First-principles data

crystal & case & theory & remark & log10 uptake selectivity (rate on H-terminated Si over rate on SiO$_2$) at 400 °C & log10 uptake selectivity (rate on H-terminated Si over rate on SiO$_2$) at 500 °C & log10 uptake selectivity (rate on H-terminated Si over rate on SiO$_2$) at 600 °C \\
\hline
dimerized Si(100) (2×1) with one Si-H bond on every dimer atom vs. a-SiO$_2$ with [OH] = 4.1 nm⁻² & initial uptake of methylsilane with no inhibitor, precursor partial pressure 10 Pa & transition-state theory on ωB97M-V//r2SCAN+rVV10 (no better than guessing on published processes) & r2SCAN+rVV10 missed its lab check on sticking probabilities; first steps on ideal surfaces, not a film's selectivity; one patch of a glass that a learned potential made; the slab has a lower form; this approach missed its lab check on selectivity & -4.8 & -3.9 & -3.5 \\